{"formula": "SiO2-covered Si(110)", "case": "O atom (bonded to 1 B at 1.36 Å and 1 Si at 1.62 Å with an angle of 130°; bonded to the added B; 5.2 Å into the amorphous SiO2 from the interface) at a Si dangling bond (backed by three O) with B in place of the Si (charge 0; 4.1 Å into the amorphous SiO2 from the interface) in a stack", "xc": "PBEsol ΔSCF on HSE06 geometries", "remark": "atoms' shifts narrowly missed their lab check; one small model of the interface", "O 1s BE shift vs. the same atom without the defect [eV]": 0.30, "initial-state O 1s binding energy shift relative to the same atom in the defect-free structure [eV]": 0.17, "final-state contribution to the O 1s core-level shift relative to the same atom without the defect [eV]": 0.13}
{"formula": "amorphous In-Ga-Zn oxide (In:Ga:Zn = 2:1:1)", "case": "O atom (of a hydroxyl; neighbours Ga at 1.88 Å (which has 4 O), Ga at 1.92 Å (5 O); H at 0.981 Å; 0.98 Å from the defect) at interstitial H (charge +1; as a hydroxyl; nearest metals Ga at 2.4 Å, Ga at 2.6 Å, Ga at 2.8 Å, In at 3.1 Å and Zn at 3.1 Å)", "xc": "LAK ΔSCF on r2SCAN geometries", "remark": "a learned potential made the glass; without the cell's charged background, about 0.2 eV higher per unit of positive charge", "O 1s chemical shift in binding energy, referenced to the average of all O sites in the defect-free film [eV]": 2.31}
{"formula": "amorphous In-Ga-Zn-O (In:Ga:Zn = 2:1:2)", "case": "O atom (neighbours Ga at 1.89 Å (which has 5 O), Zn at 1.90 Å (4 O), Zn at 1.91 Å (5 O); 3.95 Å from the defect) at an O vacancy (charge 0; the missing O was bonded to 1 In and 3 Zn; nearest metals Zn at 1.5 Å, In at 1.9 Å, Zn at 2.3 Å, Zn at 2.5 Å and Zn at 3.7 Å)", "xc": "r2SCAN ΔSCF", "remark": "not checked against measurements; a learned potential made the glass", "O 1s chemical shift in binding energy, referenced to the average of all O sites in the defect-free film [eV]": -0.43}
{"formula": "indium gallium oxide (amorphous, 1 In per 2 Ga)", "case": "O atom (neighbours Ga at 1.78 Å (which has 4 O), Ga at 1.84 Å (4 O), In at 2.25 Å (6 O); 3.31 Å from the defect) at an O vacancy holding one H (charge -1; as H on metal; the missing O was bonded to 3 Ga; nearest metals Ga at 2.0 Å, Ga at 2.0 Å, Ga at 2.6 Å, In at 3.2 Å and Ga at 3.3 Å)", "xc": "HSE06 ΔSCF on r2SCAN geometries", "remark": "not checked against measurements; a learned potential made the glass; metals trap two of the electrons, and in HSE06 such forms are almost never as stable as charge +1; without the cell's charged background, about 0.2 eV higher per unit of positive charge", "O 1s chemical shift in binding energy, referenced to the average of all O sites in the defect-free film [eV]": 0.24}
{"formula": "gallium zinc oxide (amorphous, 1 Ga per 1 Zn)", "case": "O atom (of a hydroxyl; neighbours Ga at 1.90 Å (which has 5 O), Zn at 2.02 Å (4 O); H at 0.973 Å; 0.97 Å from the defect) at interstitial H (charge +1; as a hydroxyl; nearest metals Ga at 2.4 Å, Ga at 2.4 Å, Zn at 2.5 Å, Zn at 2.6 Å and Zn at 2.9 Å)", "xc": "r2SCAN ΔSCF", "remark": "a learned potential made the glass; without the cell's charged background, about 0.2 eV higher per unit of positive charge", "O 1s chemical shift in binding energy, referenced to the average of all O sites in the defect-free film [eV]": 1.04}
{"formula": "hydroxyl-terminated hexagonal La2O3(0001) with a surface OH density of 10.0 nm⁻²", "case": "surface O atom (bonded to 3 La; 1.0 Å below the adsorbate-free surface's top heavy atom) beside the adsorbed product of the step O-H* + ZnEt2 → O-ZnEt* + C2H6, coverage 0.83 per nm²", "xc": "PBEsol ΔSCF on r2SCAN+rVV10 geometries", "remark": "its lab check passed, but had no case like this; one of several forms of this termination; the surface is metastable, as it has a lower form; the substrate's O line converged slowly; the product may have lower forms; a little less sure, as it converged slowly", "ΔE_B(O 1s) relative to the substrate line [eV]": -0.19}
{"formula": "bare AlN(10-10)", "case": "O atom (in C12H10Co2O6; bonded to C, and to Al of the surface; O-C 1.28 Å, O-surface Al 1.88 Å; one of 3 alike) of reacted dicobalt hexacarbonyl tert-butylacetylene (rearranged), coverage 0.59 per nm²", "xc": "HSE06 ΔSCF on r2SCAN+rVV10 geometries", "remark": "not checked against measurements; other products may be lower", "core-level O 1s binding-energy shift (relative to O bonded to C in gaseous CCTBA) [eV]": -2.50}
{"formula": "amorphous Al2O3 on amorphous InGaZn4O7", "case": "O atom (bonded to 2 Al at 1.68 to 1.69 Å with an angle of 131°; 3.0 Å into the amorphous Al2O3 from the interface) in a stack", "xc": "r2SCAN ΔSCF on HSE06 geometries", "remark": "atoms' shifts narrowly missed their lab check; one small model of the interface", "O 1s binding energy shift relative to the average inside the amorphous Al2O3 [eV]": -1.30}
{"formula": "rhombohedral LaAlO3", "sg": "No. 167", "case": "silicon replacing aluminum paired with hafnium replacing aluminum (Si_Al–Hf_Al), charge +2, atom: O with 1 Si at 1.78 Å, 1 Hf at 2.06 Å and 4 La at 2.60 to 2.97 Å, 1.8 Å from the defect", "xc": "PBEsol ΔSCF on r2SCAN geometries", "remark": "such values missed their lab check", "O 1s BE shift vs. pristine crystal [eV]": 0.91}
{"formula": "amorphous In-Ga-Zn-O (In:Ga:Zn = 2:1:3)", "case": "O atom (of a hydroxyl; neighbours Ga at 2.00 Å (which has 5 O), Zn at 2.04 Å (4 O), In at 2.35 Å (6 O); H at 0.974 Å; 0.97 Å from the defect) at interstitial H (charge +1; as a hydroxyl; nearest metals Ga at 2.4 Å, In at 2.5 Å, Zn at 2.6 Å, Zn at 2.7 Å and In at 3.2 Å)", "xc": "r2SCAN ΔSCF", "remark": "a learned potential made the glass; includes a lasting rearrangement of the glass; without the cell's charged background, about 0.2 eV higher per unit of positive charge", "O 1s chemical shift in binding energy, referenced to the average of all O sites in the defect-free film [eV]": 1.52}
{"formula": "Si4O5N2-covered Si(001)", "case": "O atom (bonded to 2 Si at 1.60 to 1.61 Å with an angle of 153°; 3.2 Å from the defect's centre; 2.8 Å into the amorphous Si4O5N2 from the interface) at a Si dangling bond (backed by three Si, a model of the Pb1 centre) with added F (charge 0; 0.4 Å into the Si from the interface) in a stack", "xc": "PBEsol ΔSCF on HSE06 geometries", "remark": "atoms' shifts narrowly missed their lab check; one small model of the interface", "O 1s BE shift vs. the same atom without the defect [eV]": -0.08, "initial-state O 1s binding energy shift relative to the same atom in the defect-free structure [eV]": -0.18, "final-state contribution to the O 1s core-level shift relative to the same atom without the defect [eV]": 0.10}
{"formula": "amorphous In-Ga-Zn-O (In:Ga:Zn = 3:1:1)", "case": "O atom (neighbours Zn at 1.88 Å (which has 4 O), In at 2.10 Å (5 O), In at 2.14 Å (6 O); 2.38 Å from the defect) at an O vacancy with one H 3.4 Å away (charge -1; as H on metal; the missing O was bonded to 2 In, 1 Ga and 1 Zn; the metals nearest to the vacant site are In at 1.9 Å, In at 1.9 Å, In at 2.5 Å, Zn at 2.5 Å and Ga at 3.3 Å)", "xc": "LAK ΔSCF on r2SCAN geometries", "remark": "not checked against measurements; a learned potential made the glass; metals trap two of the electrons, and in HSE06 such forms are almost never as stable as charge +1; without the cell's charged background, about 0.2 eV higher per unit of positive charge", "O 1s chemical shift in binding energy, referenced to the average of all O sites in the defect-free film [eV]": -1.53}
{"formula": "hydroxylated (-111) surface of monoclinic HfO2 with 2.3 terminal and 2.3 bridging OH groups per nm²", "case": "O atom (bonded to C, and to Hf of the surface; O-C 1.16 Å, O-surface Hf 2.50 Å) of intact adsorbed Co(CO)3(NO), coverage 0.76 per nm²", "xc": "HSE06 ΔSCF on r2SCAN+rVV10 geometries", "remark": "not checked against measurements; a bond of the surface opens", "O 1s binding energy shift relative to O bonded to C in gas-phase Co(CO)3(NO) [eV]": -1.61}
{"formula": "amorphous HfO2/amorphous SiO2 heterostructure", "case": "O atom (bonded to 4 Hf at 2.03 to 2.69 Å; 4.5 Å from the defect's centre; 5.3 Å into the amorphous HfO2 from the interface) at interstitial H (charge -1; 2.9 Å into the amorphous HfO2 from the interface) in a stack", "xc": "PBEsol ΔSCF on HSE06 geometries", "remark": "atoms' shifts narrowly missed their lab check; one small model of the interface; includes a wider rearrangement of the stack", "O 1s BE shift vs. the same atom without the defect [eV]": -0.52, "initial-state O 1s binding energy shift relative to the same atom in the defect-free structure [eV]": -0.49, "final-state contribution to the O 1s core-level shift relative to the same atom without the defect [eV]": -0.03}
{"formula": "gallium zinc oxide (amorphous, 1 Ga per 2 Zn)", "case": "O atom (neighbours Zn at 1.93 Å (which has 4 O), Zn at 1.97 Å (4 O), Zn at 2.14 Å (5 O), Zn at 2.24 Å (4 O); 2.74 Å from the defect) at interstitial H (charge -1; as H on metal; nearest metals Zn at 1.6 Å, Zn at 1.7 Å, Zn at 2.3 Å, Zn at 2.5 Å and Ga at 2.9 Å)", "xc": "r2SCAN ΔSCF", "remark": "not checked against measurements; a learned potential made the glass; usually not the lowest form at this charge; without the cell's charged background, about 0.2 eV higher per unit of positive charge", "O 1s chemical shift in binding energy, referenced to the average of all O sites in the defect-free film [eV]": -1.01}
{"formula": "Al2O3-covered Si(001)", "case": "O atom (bonded to 3 Al at 1.85 to 1.96 Å; 2.8 Å from the defect's centre; 6.0 Å into the amorphous Al2O3 from the interface) at an O vacancy (charge 0; 3.8 Å into the amorphous Al2O3 from the interface) in a stack", "xc": "PBEsol ΔSCF on HSE06 geometries", "remark": "atoms' shifts narrowly missed their lab check; one small model of the interface; includes a wider rearrangement of the stack", "O 1s BE shift vs. the same atom without the defect [eV]": 0.41, "initial-state O 1s binding energy shift relative to the same atom in the defect-free structure [eV]": 0.79, "final-state contribution to the O 1s core-level shift relative to the same atom without the defect [eV]": -0.38}